PBEsol at r2SCAN's lattice run on alpha-quartz silicon dioxide (P3221, no. 154), Be on the Si site, charge state -2, C2 symmetry finished: mean Be–O distance (defect Be to 4 O neighbours) = 1.628 angstrom